First-principles data

compound	space group	functional	formation energy per atom [eV per atom]
orthorhombic CaMg2Sn3	Cmmm	r2SCAN meta-GGA	-0.30
triclinic C16H13N3O4S2	P-1	r2SCAN+rVV10	-0.14
CeNi9Ge4	I4/mcm	r2SCAN meta-GGA	-0.38
monoclinic ZrMoSb4	Cm	r2SCAN meta-GGA	-0.30